Within r2SCAN, L12 NbRu3 (space group Pm-3m) is found to have an atomic volume of 15 Å^3/atom.
Within HSE06, BiTaNa$_{2}$O$_{6}$ (space group R3, No. 146) (+0.8% biaxial strain in the (10-10) plane) is found to have a calculated E$_{g}$ (direct) of 2.929 eV.